{"formula": "α-AgGaO2 (11-20)", "case": "film thickness 7.5 Å", "xc": "DFT-LDA", "remark": "doubtful: it includes the strain energy of another functional's geometry", "γ_surf [J/m²]": 1.29}